Crystal; Symmetry; System; Method; Result
ordered Hf₀.₅Ti₀.₅Al₂; F-43m, cubic; point defect Zn_{Al}, substituted fraction x = 1/32; HSE06; density of states within about 0.4 eV of the Fermi level 0.283 states/eV per atom
Pt₅Ru₃ (110); P4/mmm, tetragonal; thickness t = 5.8 Å; r²SCAN; "mean distance to the nearest neighbour 2.654 Å; distance between the film's outermost nuclei 3.806 Å; shortest distance between two atoms 2.631 Å"
Sn3P4; R-3m; (11-20) surface, 8.2 Å film; HISS; calculated band gap 0.41 eV
CaCu₆Y₂; P6/mmm, hexagonal; -; GGA-PBEsol; volume 17.9 Å³/atom
Al₄CuRu; I4/mmm, tetragonal; -; r²SCAN; density of states within about 0.4 eV of the Fermi level 0.433 states/eV per atom
Mg₅Pt₂; P-1, triclinic; point defect V_{Mg}⁰ (next to 5 Mg and 3 Pt), 28-atom simulation cell, Pt-rich chemical potentials; GGA-PBEsol; defect formation energy 0.56 eV
PdScSi; -; (11-20) slab, about 11 Å thick, orientation given in the ordered crystal's axes, with silver in place of the outermost palladium; HSEsol; density of states within about 0.2 eV of the Fermi level 0.365 states/eV per atom
AgAl₄Au₃La₂; C222, orthorhombic; point defect Pb_{Al} (site 2 of 3), substituted fraction x = 1/12; HSE06; substitution energy 1.03 eV
Ga₂InY₅; I4/mcm, tetragonal; point defect Oᵢ⁰, supercell size: 32 atoms; HSE06; density of states within about 0.4 eV of the Fermi level 0.531 states/eV per atom
NiV₂W; P4/mmm, tetragonal; -; r2SCAN+rVV10; density of states within about 0.4 eV of the Fermi level 1.131 states/eV per atom
BiBr₄Te₂; P-1, triclinic; -; HSE06+D3; calculated band gap 1.57 eV
HfN₄TiV₂ (11-20); R3m, rhombohedral; thickness t = 7.5 Å; HSE06; density of states within about 0.2 eV of the Fermi level 0.258 states/eV per atom